Simulation summary

| Compound | Space group | Case | Theory | Remark | Result |
|---|---|---|---|---|---|
| AlN (aluminum nitride) | P-6m2 | - | PET-OMat-S+D3(BJ) (machine-learned potential) | - | energy relative to wurtzite 729.6 meV atom⁻¹ |
| PbGe4Se2Te3 | Cm | - | LAK | - | calculated minimum direct band gap 0.490 eV |
| ScTaO4 | Pnc2 | - | PBEsol | - | calculated minimum direct band gap 3.606 eV |
| GaSe (gallium selenide) | - | sheet, +1% equibiaxial in-plane strain | HSE06 | - | calculated minimum direct band gap 2.913 eV |
| TiWSi4 | Amm2 | biaxially strained by +0.8% in the (001) plane | PBE | - | density of states within about 0.2 eV of the Fermi energy 0.546 states/eV per atom; strain energy Es 1.415 meV atom⁻¹; half-trace of the in-plane stress tensor (compression negative) 2.320 GPa |
| ordered GeSb2Se0.5Te3.5 | Cm | uniaxial ε_[010] = -2.4%, ε⊥ = 0 | r²SCAN+rVV10 | doubtful: the gap is so narrow that the bands may be crossed or inverted | calculated bandgap energy 0.11 eV |
| LuYAl2O6 | P4/mmm | pressurized to 6 GPa | HSE06@PBE | - | calculated minimum direct band gap 5.542 eV |
| 2H-zinc sulfide | - | wurtzite starting geometry | PBEsol | - | structural energy difference relative to the P63mc form 1.22 meV atom⁻¹ |